Sr5In2Bi6 (space group Pbam) | r2SCAN+rVV10 | E_f: -0.9 eV atom⁻¹
TbNiP2 (space group I-4m2) | r2SCAN | E_f: -1.2 eV atom⁻¹
K3Au5In (space group Imma) | r2SCAN | bulk modulus K: 46 GPa
Sc6SeS5(10-1) surface (space group C2/m) | r2SCAN+rVV10 | surface energy γ: 0.8 J m-2
Pa3Mn2Al3 (space group C2/m) | r2SCAN | V/N: 19 Å³/atom
RbEr2Cu3Se5(130) surface (space group Cmcm) | r2SCAN (remark: 4f levels left out) | ionization potential (IP): 4.3 eV
SrMg8Cd7Te4Se12 (space group P1) | HSEsol | V/N: 29 Å³/atom
GaGeO2 (space group R-3m) | r2SCAN, with faces that a learned potential relaxed and DFT didn't | formation energy of a 5 nm nanoparticle from MLIP-relaxed slabs (no DFT relaxation): -1.376 eV atom⁻¹
AgSn2Te3(101) surface (space group Immm) | r2SCAN+rVV10 | surface energy γ: 0.5 J m-2
Nd2Ta2O7Cl2 (space group C2/m) | r2SCAN | ε_STH − ε_VBM: 1.59 eV | E_ST(h⁺): 0.51 eV
zinc-blende burnt lime | the study of doping limits (r2SCAN, against HSE06's band edges) | n-type dopability limit below the conduction-band minimum (CBM): -1.37 eV | p-type doping limit relative to the valence band maximum: 0.01 eV | minimum of the electron and hole doping limits: -1.37 eV
AgZn2InS4 (space group I-4) | HSE06 with spin-orbit coupling | theoretical band gap: 2.1 eV; vs lab value: Ag0.5In0.5ZnS2 (alloy): optical gap = 1.95 eV (solid solution of ZnS and AgInS2)